{"formula": "(110) Al5 Ru8 Ta3 surface", "sg": "I4/mmm, No. 139", "xc": "r2SCAN meta-GGA", "γ_surf [J/m2]": 2.75}
{"formula": "(211) Ba2 In1 O5 Y1 surface", "sg": "Ima2, No. 46", "xc": "r2SCAN meta-GGA", "γ_surf [J/m2]": 1.00}
{"formula": "Ni2 O14 Pb1 Re2 Te1", "sg": "P3, No. 143", "xc": "r2SCAN+U+rVV10", "B_0 [GPa]": 57}
{"formula": "As2 Ca2 Cd2 Se1", "sg": "R-3m, No. 166", "xc": "G0W0@r2SCAN (with r2SCAN's spin-orbit coupling added)", "smallest direct bandgap in single-shot GW (G₀W₀) with spin–orbit effects [eV]": 1.76, "lowest direct bandgap relative to the fundamental bandgap (one-shot GW with spin-orbit interaction) [eV]": 0.00}
{"formula": "Ge1 Tc2 V1", "sg": "Fm-3m, No. 225", "xc": "r2SCAN+rVV10", "modulus of rigidity [GPa]": 115, "E [GPa]": 303}
{"formula": "O32 Sb12 Ta3 V1", "sg": "P1, No. 1", "xc": "r2SCAN meta-GGA", "net spin moment [μB per atom]": 0.00}
{"formula": "Hg4CdTe5", "sg": "P3m1", "case": "(11-22) surface", "xc": "r2SCAN+rVV10", "γ_surf [J/m2]": 0.29}
{"formula": "Na5In2Ga3O10", "sg": "I-4", "xc": "r2SCAN+rVV10", "modulus of rigidity [GPa]": 22, "E [GPa]": 59}
{"formula": "NaAcMg4Zn12N12", "sg": "P1", "xc": "r2SCANh", "theoretical bandgap [eV]": 0.87}
{"formula": "(001) Ag15 Al1 Cd8 Ge7 Mg1 Se32 surface", "sg": "P1, No. 1", "xc": "r2SCAN meta-GGA", "γ_surf [J/m2]": 0.27}
{"formula": "Ag20 Bi3 F32 Pd1", "sg": "I-42m, No. 121", "xc": "r2SCAN meta-GGA", "crystal density [g/cm³]": 7.12, "energy relative to competing phases [meV atom⁻¹]": 37, "atomization energy per atom [eV/atom]": 3.19}
{"formula": "O32 Si7 Zr9", "sg": "I-42m, No. 121", "xc": "r2SCAN meta-GGA", "cell volume per atom [Å3/atom]": 11.2}
{"formula": "CoIr2", "sg": "P63/mmc", "xc": "r2SCAN meta-GGA", "net spin moment [μB per atom]": 0.00}
{"formula": "Ti2MnCu2Hg2", "sg": "I4/mmm", "xc": "r2SCAN meta-GGA", "crystal density [g/cm³]": 10.41, "energy relative to competing phases [meV atom⁻¹]": 94, "atomization energy per atom [eV/atom]": 3.08, "total density of states (TDOS) at E_F [per eV per atom]": 0.40}
{"formula": "HoCu4Ag", "sg": "F-43m", "case": "(111) surface", "xc": "r2SCAN meta-GGA", "remark": "on the Ho side of (111), nearest to Cu and Ho", "energy barrier for H₂ dissociation from the molecularly adsorbed state (r²SCAN) [eV]": 0.38, "H₂ dissociation barrier starting from the gas-phase molecule at the r2SCAN level [eV]": 0.23, "TS energy for H₂ bond scission calculated with the r2SCAN meta-GGA [eV]": 0.23}
{"formula": "N1 Ti2 Zn1", "sg": "P6₃/mmc, No. 194", "xc": "r2SCAN meta-GGA", "cell volume per atom [Å3/atom]": 13.0}